First-principles data

At the r²SCAN+rVV10 level, rutile TiO2 with 1 Al for Ti and 1 F for O in 8 formula units (lowest arrangement found, (101) film clamped to the lattice of SnO2, space group P1) (remark: not checked against measurements; for one orientation of the dopants) shows an energy cost of straining the stress-free cell of 128.8 meV per formula unit, an avg. in-plane stress (tensile +, compressive −) of 11.9 GPa, an in-plane epitaxial strain applied through basal lattice constant a (positive for tension) of 3.86 % and an in-plane strain imposed via lattice parameter c (positive = tensile) of 8.76 %.
According to rev-vdW-DF2//r²SCAN+rVV10, a full inhibitor layer of aniline (bound by aniline + OH* → C6H6N* + H2O) on amorphous WO3 with 4.1 OH per nm² (a model of tungsten's native oxide) (1.46 nm² cell, 2.7 molecules per nm²) (remark: r2SCAN+rVV10 missed its lab check on layers' densities and losses; one patch of a glass that a learned potential made; this layer may not form) has a mean ΔE_rxn per molecule of 0.00 eV and a re-adsorption reaction energy of the least strongly bound molecule of 0.17 eV.
According to r2SCAN meta-GGA, interstitial H in HfZrO4 [Pc] (polar orthorhombic phase, Hf and Zr in alternate (001) planes, charge +1, C1 symmetry, local vibrational mode: the 2nd highest of 3, a bend or wag of H across its bond to O) has a proportion of the vibrational mode's kinetic energy localised on the hydrogen of the defect of 0.91 and a fraction of the mode's kinetic energy on one O atom 0.97 Å from the defect H atom of 0.05.
According to r²SCAN+rVV10, SO₂ on a Si(100)-(2×1) slab whose dimer atoms each carry one H (molecular adsorption, coverage 0.85 nm⁻²) (remark: not checked against measurements; at best metastable, as a reacted form is lower in r2SCAN+rVV10) has an adsorption energy E_ads (negative = exothermic) of -0.25 eV.
At the HSE06 on r²SCAN geometries level, an O atom (bonded to 1 In, 1 Ga and 2 Zn; to 1 In, 1 Ga and 1 Zn without the defect; 3.09 Å from the defect) at interstitial H (charge -1; as H on metal; nearest metals Ga at 1.6 Å, Ga at 2.0 Å, In at 2.6 Å, Zn at 3.5 Å and Zn at 3.5 Å) in amorphous InGaZnO4 (cooled at 270 K/ps) (remark: such values missed their lab check; a learned potential made the glass; usually not the lowest form at this charge) shows an oxygen-17 quadrupolar coupling C_Q of 2.46 MHz.
According to PBE0-D3(BJ)//ωB97X-D3(BJ), the gas-phase dissociative electron attachment e⁻ + TiCl3(NC4H8) → TiCl3 + NC4H8⁻ (ligand: pyrrolidino) (remark: not checked against measurements) has a thermodynamic threshold (T = 0 K) of 2.57 eV.
At the optB88-vdW//rev-vdW-DF2 level, H₂* + Cl* → HCl* + H* on NiSi₂ (111), Si-terminated surface (remark: not checked against measurements) shows an energy change of the surface reaction, each species adsorbed on its own of 0.90 eV.
According to rev-vdW-DF2, Al(C₂H₅)₃Cl adsorbed on CoAl(110) exposing both Al and Co atoms (remark: this method missed its lab check) has a formation energy ΔE_f with respect to solid aluminum and gaseous CH₄, HCl and H₂ of 1.56 eV.
At the HSE06 ΔSCF level, a Ga atom (bonded to 4 N at 1.94 to 1.96 Å; 6.2 Å into the GaN from the interface at the Ga face (0001) of GaN) in a stack of pseudomorphic Al0.5Ga0.5N on GaN(0001) (remark: atoms' shifts narrowly missed their lab check; one small model of the interface; the alloy is an ordered stand-in) shows a Ga 2p core-level shift with respect to the mean binding energy in the GaN interior of -0.01 eV.
According to r²SCAN+rVV10 on rescaled r²SCAN geometries, O at an interstitial site in wolfram [Im-3m] (1 bar O₂ atmosphere, in the absence of compound formation) (remark: the same calculation in r2SCAN missed its lab check on heats of solution) has a log10 of the oxygen solubility (atoms per host atom) at 100 °C of -15.6, a log10 of the oxygen solubility (atoms per host atom) at 400 °C of -10.5 and a log10 of the oxygen solubility (atoms per host atom) at 800 °C of -8.1.
According to r2SCAN meta-GGA, a perfect crystal of CsCl-type NiAl (tension normal to (111) at 0 K, lateral lattice fixed, no shear, smallest cell so no slip is possible, tensile stress positive) has a stress along the loading direction at 0% strain of 0.1 GPa, a stress along the loading direction at 3% strain of 9.6 GPa, a stress along the loading direction at 6% strain of 16.5 GPa, a stress along the loading direction at 9% strain of 21.3 GPa, a stress along the loading direction at 12% strain of 24.8 GPa and a stress along the loading direction at 15% strain of 27.2 GPa.
According to transition-state theory on ωB97M-V//r²SCAN+rVV10, the reaction [C4H12NSi]* + Ru(dmbd)(CO)3 → [C4H12NSi]Ru(dmbd)(CO)2* + CO (Ru(dmbd)(CO)3 = tricarbonyl(2,3-dimethylbutadiene)ruthenium) at a full inhibitor layer of bis(dimethylamino)dimethylsilane (bound by SiMe2(NMe2)2 + H* → SiC4H12N* + C2H7N; 2.1 per nm²) on a-SiO₂ with a surface OH coverage of 4.1 per nm² (1.45 nm² supercell, gas pressure 10 Pa) (remark: not checked against measurements; an unconfirmed saddle; one patch of a glass that a learned potential made; the slab has a lower form; with estimated vibrations) has an activation energy of the reaction from the adsorbed state, from the local Arrhenius slope at 250 °C of 1.90 eV, a log10(k/s⁻¹) from the adsorbed state at 250 °C of -7.3, a log10(k_rev/s⁻¹) at 250 °C of 4.5 and a base-10 logarithm of the reactive sticking coefficient, 250 °C of -19.0.